{"formula": "NiSi₂", "sg": "#225", "case": "Ni lattice sites left vacant at random, concentration 17% on the nickel sublattice, 5.8 per 100 sites overall", "xc": "PBEsol", "d_min(Ni–Ni) [Å]": 3.65, "shortest Ni–Si distance [Å]": 2.30, "d_min(Si–Si) [Å]": 2.37}
{"formula": "Al3Ni", "sg": "Pnma", "case": "randomly placed Ni atoms on Al sites, 6.2 per 100 lattice sites, or 8% of the Al sites", "xc": "PBEsol", "remark": "the lattice partly rebuilt itself on relaxing; a cell changed shape, which a film might not allow", "d_min(Ni–Ni) [Å]": 2.43, "shortest Ni–Al distance [Å]": 2.28, "d_min(Al–Al) [Å]": 2.54}
{"formula": "NiAl", "sg": "#221", "case": "Ni lattice sites left vacant at random, concentration 6% on the nickel sublattice, 2.8 per 100 sites overall", "xc": "PBEsol", "d_min(Ni–Ni) [Å]": 2.76, "shortest Ni–Al distance [Å]": 2.43, "d_min(Al–Al) [Å]": 2.70}
{"formula": "Ni₂Al₃", "sg": "#164", "case": "randomly distributed substitutional Al on Ni sites, concentration 30% on the nickel sublattice, 12.0 per 100 sites overall", "xc": "PBEsol", "remark": "many defects may have changed form on relaxing", "d_min(Ni–Ni) [Å]": 2.62, "shortest Ni–Al distance [Å]": 2.30, "d_min(Al–Al) [Å]": 2.48}